Computed values

optB88-vdW predicts that Fe2CoSn3 (Cmmm) has a N(E) within ~0.4 eV of EF of 0.887 states/eV per atom, a spin polarization ratio near the Fermi energy of -45.00 % and a largest single-site spin moment (m_max) of 1.466 μB.

r2SCAN meta-GGA gives a Pt-on-Ni substitution (site 2 of 2) in nickel orthovanadate (Cmce, #64) (1 of 6 replaced) a net spin magnetization integrated over the cell of 10 μB and a largest single-site spin moment (m_max) of 1.642 μB.

r2SCAN meta-GGA predicts that a neutral Nb-on-Al antisite in aluminium niobate (P2/c, #13) (supercell of 48 atoms) (remark: doubtful) has a largest single-site spin moment (m_max) of 0.623 μB.

DFT (PBEsol) predicts that InCd₂CuS₄ (Fmm2, #42) has a cell volume per atom of 22.7 A^3/atom.

r2SCAN meta-GGA gives a slab cut parallel to the (001) plane of trinickel phosphide (roughly 10 Å in thickness, outermost Ni sites occupied by Cu) an electron work function of 3.73 eV.

r2SCAN+SOC gives the Mo₂Nb(001) surface (I4/mmm, #139) (19.1 Å thick film) a N(E) within ~0.2 eV of EF of 0.988 states/eV per atom.

optPBE-vdW gives In₆PtCa (P4/mmm, #123) a N(E) within ~0.4 eV of EF of 0.370 states/eV per atom.

HSE06 hybrid DFT predicts that LuMgNO (P4/mmm, #123) has a B0 of 169 GPa.

r2SCAN meta-GGA predicts that an Al-on-Zn substitution (site 2 of 2) in ordered Cd₀.₂₅Zn₀.₇₅O (R3̄m, #166) (dopant: Al, 16.7%) (remark: doubtful) has a net spin magnetization integrated over the cell of 0.120 μB and a largest single-site spin moment (m_max) of 0.038 μB.

rev-vdW-DF2 predicts that GaSi3C3N (Pm) has a cell volume per atom of 10.7 A^3/atom.

vdW-DF2 predicts that an As-on-Mg substitution (4-fold site) in magnesium boron nitride (P6₃/mmc, #194) (1 of 18 replaced) (remark: doubtful: it includes the strain energy of another functional's geometry) has a substitution energy E_sub of 5.34 eV.

MACE-MPA-0 (machine-learned potential) gives ZnTaNbN4 (Imma) a B0 of 185 GPa.